Calculations on a lone Ti ad-atom on Cu(111) (non-reacted adsorption configuration) with RPBE (remark: the same calculation in r2SCAN+rVV10 missed its lab check) yield a binding energy relative to the free atom (positive = bound) of 2.95 eV.
With harmonic transition-state theory on r2SCAN+rVV10//rev-vdW-DF2, we obtain for NH_ads + O_ads -> OH_ads + N_ads on NiSi₂(111) (Si-terminated) (remark: the same calculation in rev-vdW-DF2 missed its lab check on barriers; a lower minimum than the products' lies just after the saddle) a log10 of the site-normalized backward rate constant in s⁻¹ at unit coverages, 300 °C of 11.7.
Calculations on the dissociation of adsorbed Mo(NH₃)(OH) into adsorbed Mo(NH₂)(OH) and H on Mo/N-terminated β-Mo₂N(001) with RPBE//rev-vdW-DF2 yield a forward activation barrier from the adsorbed reactant of 0.78 eV.
Calculations on the band of the O-H stretch of hydrogen-bonded OH bonded to Si (the higher in wavenumber of 2 such; one mode per cell) at the reacting site before the step O-H* + SiMe2(NMe2)2 → O-SiMe(NMe2)2* + CH4 on amorphous SiO₂ with a surface OH density of 4.1 nm⁻² (1.5 nm² surface cell) with rev-vdW-DF2 (remark: not checked against measurements; one small patch, and a learned potential made the glass) yield an infrared intensity per cell for polarization perpendicular to the surface of 11 km/mol.